Computed values

Within transition-state theory on optB88-vdW//r2SCAN+rVV10, the reaction O-H* + Ru(EtCp)(dmpd) → O-Ru(EtCp)* + Hdmpd (Ru(EtCp)(dmpd) = (2,4-dimethylpentadienyl)(ethylcyclopentadienyl)ruthenium) at a full inhibitor layer of bis(dimethylamino)dimethylsilane (bound by SiMe2(NMe2)2 + H* → SiC4H12N* + C2H7N; 2.1 per nm²), less one molecule per cell, on amorphous SiO2 with 4.1 OH per nm² (1.45 nm² cell, gas at 10 Pa) (remark: not checked against measurements; from a constrained structure, not a true saddle; one patch of a glass that a learned potential made; the reference layer relaxed to a lower form; the slab has a lower form; with estimated vibrations) is found to have a Arrhenius activation energy of the reaction from the adsorbed state (250 °C) of 1.05 eV, a log10 of the rate constant of the reaction from the adsorbed state in s⁻¹ (250 °C) of 3.2, a log10 of the reverse rate constant in s⁻¹ (250 °C) of 10.6 and a log10 of the reaction probability per collision (250 °C) of -7.1.
Within r2SCAN ΔSCF, an O atom (of a hydroxyl; neighbours Ga at 1.88 Å (which has 4 O), In at 2.17 Å (5 O); H at 0.977 Å; 0.98 Å from the defect) at interstitial H (charge +1; as a hydroxyl; nearest metals Ga at 2.3 Å, Zn at 2.5 Å, In at 2.6 Å, Ga at 2.8 Å and Zn at 3.4 Å) in low-density amorphous InGaZnO4 (5.24 g/cm³) (remark: a learned potential made the glass; includes a lasting rearrangement of the glass; without the cell's charged background, about 0.2 eV higher per unit of positive charge) is found to have a core-level O 1s binding-energy shift (relative to its element's mean in the defect-free film) of 1.96 eV.
Within DFT-r2SCAN, Ru migration by the interstitial mechanism in HfO2 (space group Pca21) (path: the lowest for long-range travel along one line, charge +2) (remark: not checked against measurements) is found to have a migration barrier of 3.56 eV.
Within optB88-vdW on rev-vdW-DF2 geometries, an ordered monolayer of the alkene C10H20 (Si-H* + R-CH=CH2 → Si-CH2CH2R*, R = octyl) on H-terminated Si(111) (one H per surface Si atom) (coverage 3.91 molecules nm⁻², 2 per surface cell) (remark: this kind of calculation missed its lab check; such changes were mostly too negative) is found to have a change in work function on coating (the step in the vacuum level, with no band bending) of -0.74 eV.
Within transition-state theory on optB88-vdW//r2SCAN+rVV10, the reaction Ru(dmbd)(CO)3 → Ru(dmbd)(CO)2* + CO* (Ru(dmbd)(CO)3 = tricarbonyl(2,3-dimethylbutadiene)ruthenium) at a full inhibitor layer of butylphosphonic acid (bound by BuPO3H2 → PC4H10O3* + ½ H2; 5.7 per nm²), less one molecule per cell, on bare Ru(0001) slab (A = 1.57 nm², P = 10 Pa) (remark: not checked against measurements; from a constrained structure, not a true saddle; the final products' energy is unknown; the reference layer relaxed to a lower form; the top may be a constrained point on the way into the layer; with estimated vibrations) is found to have a log10 of the net rate per site in s⁻¹, ignoring competing reactions (150 °C) of -31.4, a log10 of the net rate per site in s⁻¹, ignoring competing reactions (250 °C) of -25.9 and a log10 of the net rate per site in s⁻¹, ignoring competing reactions (350 °C) of -22.1.
The ligand transfer O* + NbF5 → O-NbF4* + F*, which hands F to a top Zn atom (originally bonded to 3 O) on pristine wurtzite ZnO(10-10) (1.34 nm² surface cell) was studied in ωB97M-V//r2SCAN+rVV10 (remark: not checked against measurements), where its adsorption energy before reaction (negative if bound) equals -3.07 eV and its reaction energy (from the separated reactants to the product) equals -2.72 eV.